First-principles data

crystal	symmetry	method	remark	result
Si3H12GaN	R3m	rVV10	-	elastic constant C$_{11}$ 15.09 GPa; elastic constant C$_{12}$ 8.15 GPa; elastic constant C$_{13}$ 5.47 GPa; elastic constant C$_{33}$ 21.68 GPa; elastic constant C$_{44}$ 4.41 GPa
cubic YLaInSn	F$\bar{4}$3m, cubic	GGA-PBEsol	doubtful: the cell is unstable against strain in DFT	elastic constant C$_{11}$ 49.21 GPa; elastic constant C$_{12}$ 65.09 GPa; elastic constant C$_{44}$ 25.24 GPa
tetragonal gallium(III) arsenate	I4$_1$/amd, tetragonal	SevenNet-0 (machine-learned potential)	doubtful: the cell is unstable against strain in DFT	elastic constant C$_{11}$ 197.2 GPa; elastic constant C$_{12}$ 105.2 GPa; elastic constant C$_{13}$ 121.6 GPa; elastic constant C$_{33}$ 350.3 GPa; elastic constant C$_{44}$ -37.60 GPa
tetragonal TiPtCuZn	I$\bar{4}$m2, tetragonal	MACE-MPA-0 (machine-learned potential)	-	elastic constant C$_{11}$ 248.6 GPa; elastic constant C$_{12}$ 67.51 GPa; elastic constant C$_{13}$ 151.1 GPa; elastic constant C$_{33}$ 160.4 GPa; elastic constant C$_{44}$ 75.78 GPa
tetragonal ZrAu$_5$Sb	P4/mmm, tetragonal	PET-MAD-S 1.6 (machine-learned potential)	-	elastic constant C$_{11}$ 100.0 GPa; elastic constant C$_{12}$ 101.4 GPa; elastic constant C$_{13}$ 90.21 GPa; elastic constant C$_{33}$ 129.6 GPa; elastic constant C$_{44}$ 15.54 GPa
GePtO4	I41md	SevenNet-l3i5 (machine-learned potential)	-	elastic constant C$_{11}$ 388.0 GPa; elastic constant C$_{12}$ 44.02 GPa; elastic constant C$_{13}$ 145.8 GPa; elastic constant C$_{33}$ 443.2 GPa; elastic constant C$_{44}$ 99.76 GPa
tetragonal NiRh$_4$Al$_5$	P4/m, tetragonal	GGA-PBEsol	doubtful: the cell is unstable against strain in DFT	elastic constant C$_{11}$ 299.2 GPa; elastic constant C$_{12}$ 154.7 GPa; elastic constant C$_{13}$ 155.2 GPa; elastic constant C$_{33}$ 301.2 GPa; elastic constant C$_{44}$ 121.7 GPa
tetragonal Sc$_3$O$_4$Br	P4/mmm, tetragonal	MACE-MPA-0 (machine-learned potential)	doubtful: the cell is unstable against strain in DFT	elastic constant C$_{11}$ 217.0 GPa; elastic constant C$_{12}$ 78.59 GPa; elastic constant C$_{13}$ -0.85 GPa; elastic constant C$_{33}$ 86.34 GPa; elastic constant C$_{44}$ -18.77 GPa
tetragonal K$_2$BaS$_2$	I4/mmm, tetragonal	PET-OMat-S (machine-learned potential)	doubtful: the cell is unstable against strain in DFT	elastic constant C$_{11}$ 53.30 GPa; elastic constant C$_{12}$ 8.03 GPa; elastic constant C$_{13}$ 9.08 GPa; elastic constant C$_{33}$ 68.25 GPa; elastic constant C$_{44}$ -28.09 GPa
BaVNiSb2	I-4m2	SevenNet-0 (machine-learned potential)	-	elastic constant C$_{11}$ 74.01 GPa; elastic constant C$_{12}$ 47.97 GPa; elastic constant C$_{13}$ 51.21 GPa; elastic constant C$_{33}$ 54.94 GPa; elastic constant C$_{44}$ -6.35 GPa
tetragonal BaAu$_5$Zn	I$\bar{4}$m2, tetragonal	GGA-PBEsol	-	elastic constant C$_{11}$ 110.4 GPa; elastic constant C$_{12}$ 115.7 GPa; elastic constant C$_{13}$ 76.91 GPa; elastic constant C$_{33}$ 172.3 GPa; elastic constant C$_{44}$ 22.19 GPa
tetragonal Mg$_2$ZrPd	P4/mmm, tetragonal	SevenNet-0 (machine-learned potential)	doubtful: it relaxed to a cell whose proportions differ from the given one's by over 8%	elastic constant C$_{11}$ 77.72 GPa; elastic constant C$_{12}$ 79.11 GPa; elastic constant C$_{13}$ 68.52 GPa; elastic constant C$_{33}$ 104.5 GPa; elastic constant C$_{44}$ 32.69 GPa